Calculated properties

We ran r2SCAN on ZrAu2Zn2 [Cmcm] and found that its reflectance (450 nm) is 48 %, its reflectance (550 nm) is 54 %, its reflectance (633 nm) is 54 % and its reflectance (650 nm) is 53 %. When perovskite Ti₃AlC is calculated with r2SCAN, the reflectance (450 nm) is 56 %, the reflectance (550 nm) is 55 %, the reflectance (633 nm) is 49 % and the reflectance (650 nm) is 48 %. We ran r2SCAN on Y₂Ni₃PdAs₄ [No. 115] and found that its reflectance (450 nm) is 48 %, its reflectance (550 nm) is 50 %, its reflectance (633 nm) is 49 % and its reflectance (650 nm) is 49 %. We ran r2SCAN on Ti₂Ni₂CuAl₅ [No. 127] and found that its reflectance (450 nm) is 45 %, its reflectance (550 nm) is 53 %, its reflectance (633 nm) is 61 % and its reflectance (650 nm) is 62 %.